DFT results

compound	space group	case	theory	remark	result
hydroxylated α-Al2O3(0001), with 15.3 bridging OH per nm²	-	C atom (in a molecule with no bond to the surface; bonded to H, C and N; one of 2 alike) of intact adsorbed 1,3-dimethylimidazol-2-ylidene, coverage 0.73 per nm²	r²SCAN+rVV10	-	d_C-H 1.08 Å; C–C bond length 1.36 Å; d_C-N 1.38 Å; vertical distance above the highest heavy atom of the adsorbate-free surface 4.9 Å
CuAu-I ordered InGaAs2	P-4m2	Si on In's site next to Zn on Ga's site, In and Ga in alternate (001) planes (the real alloy is mostly random), charge 0, atom: Zn with 4 As at 2.46 to 2.54 Å, part of the defect	r²SCAN	-	ground-state Bader charge of Zn 0.58 e
amorphous Ga-Zn oxide (Ga:Zn = 1:2)	-	Ga atom (neighbours O at 1.76, 1.77 and 1.79 Å; nearest metal Zn at 2.84 Å; 2.59 Å from the defect) at an O vacancy (charge +2; the missing O was bonded to 1 Ga and 2 Zn; nearest metals Zn at 1.7 Å, Ga at 2.6 Å, Zn at 3.1 Å, Zn at 3.2 Å and Ga at 3.3 Å)	r²SCAN	such values missed their lab check; a learned potential made the glass	NQCC C_Q for Ga-71 63.7 MHz; electric-field-gradient (EFG) asymmetry η 0.20
HfO₂ layer on the (001) surface of germanium	-	added F atom (bonded to 1 Ge at 1.72 Å; 0.9 Å into the amorphous HfO2 from the interface) at a Ge dangling bond (backed by two Ge and one O) with added F (charge 0; 0.2 Å into the amorphous HfO2 from the interface) in a stack	r²SCAN ΔSCF on HSE06 geometries	atoms' shifts narrowly missed their lab check; one small model of the interface	F 1s peak position in binding energy (zero at the Ge VBM, one-point experimental calibration) 684.43 eV
TiN	Fm-3m	cleavage through a sheet of interstitial B in the (100) plane, 2.79 B per nm² or 1 per 4 primitive cells of the plane, neutral cell, cut between atomic planes 2.12 Å apart, with Ti and N outermost on both sides	r²SCAN+rVV10 on r²SCAN geometries	not checked against measurements	change in the work of rigid separation from the pure host value, per boron atom -1.76 eV; rigid-block cohesive strength estimated at the separation of maximum traction in r2SCAN 30.5 GPa; relative change in cohesive strength vs. the pure crystal (estimated at the r2SCAN peak-stress separation) -10.2 %
initially bare (110)-oriented rutile SnO₂ after replacement of 2.3 × 10¹⁴ O atoms/cm² with 2 Br per atom removed	-	removal of one surface atom as SnBr4(g), surface unit cell of 1.29 nm²	HSE06//r²SCAN+rVV10	not checked against measurements; an upper bound; sensitive to the slab's thickness	removal energy at the easiest site found, with any ligands taken from the surface 6.79 eV
interstitial Mn in amorphous Si₃N₄	-	in the 0 charge state, mean over the most stable site of each cell	PBEsol on r²SCAN geometries	not checked against measurements; a learned potential made the glass; the guest binds to a flaw of the glass in some cells; this method may prefer other sites	solution energy relative to bulk Mn 0.90 eV; solution energy (atomic Mn reference) -3.65 eV
Ir(hfac)(CO)₂* → Ir(hfac)(CO)* + CO* on Ir(211) + 7.7 O/nm²	-	1.82 nm² cell, hfac: hexafluoroacetylacetonate	optB88-vdW//rev-vdW-DF2	the same calculation in rev-vdW-DF2 missed its lab check on clean surfaces' barriers; the barrier may be far too high, as the path may not begin at the reactant's lowest pose	activation energy (Ea) relative to the adsorbed reactant state 0.90 eV; energy of the activated complex relative to the reactant in the gas phase -0.74 eV
reaction Co(tmeda)Cl2* → CoCl2* + tmeda* on Si-terminated CoSi2(111) precovered with 6.1 I per nm²	-	1.49 nm² cell, tmeda: tetramethylethylenediamine	rev-vdW-DF2	the layer rearranges into a higher form than its reference, and a lower one may exist; the search may have missed a lower arrangement of the layer; getting through the layer probably has a higher barrier	d(Co–N) at the transition state for the bond being cleaved 2.93 Å; abs(ν_imag) at the TS, rigid slab 42 cm⁻¹; net adsorbate charge at the transition state from Bader analysis -0.71 e; ZPE(TS) − ZPE(reactant state) -0.10 eV
Mg segregant at the Σ3 (112)[11̄0] STGB in bcc W	-	one solute per 0.74 nm² of boundary area	r²SCAN	not checked against measurements	ΔE_seg,FS from substitutional bulk W, minimum-energy site on either fracture surface, negative if bound -2.18 eV
melt-quenched amorphous InGaZnO₄ (quench rate 3 K/ps)	-	O atom (neighbours Ga at 1.84 Å (which has 4 O), Zn at 1.95 Å (4 O), In at 2.12 Å (5 O)), quenched, defect-free, sample ID 7, 1 eV broadening applied, energy calibrant: measured ZnO peak	r²SCAN with a full core hole	not checked against measurements; a learned potential made the glass	absolute height of the 1st of 3 peaks in the oxygen K-edge absorption spectrum 0.87 Mb; oxygen K-edge photoabsorption cross section at peak 2 of 3 0.89 Mb; O K-edge NEXAFS cross section at the 3rd of 3 maxima 0.38 Mb
Al₂O₃ film on the Al₀.₂₅Ga₀.₇₅N(0001) substrate	-	Al atom (bonded to 4 O at 1.75 to 1.84 Å; 2.2 Å from the defect's centre; 4.1 Å into the amorphous Al2O3 from the interface at the Ga face (0001) of Al0.25Ga0.75N) at an O vacancy (charge +2; 3.6 Å into the amorphous Al2O3 from the interface at the Ga face (0001) of Al0.25Ga0.75N) in a stack	PBEsol ΔSCF on HSE06 geometries	atoms' shifts narrowly missed their lab check; one small model of the interface; the glass has partly ordered; includes a wider rearrangement of the stack; the frozen core made Al's shifts 12% off in test molecules	Al 2p BE shift vs. the same atom without the defect 1.23 eV; Al 2p chemical shift due to initial-state effects, relative to the same atom in the defect-free system 1.24 eV; final-state (screening) contribution to the Al 2p binding energy shift relative to the same atom in the defect-free structure -0.01 eV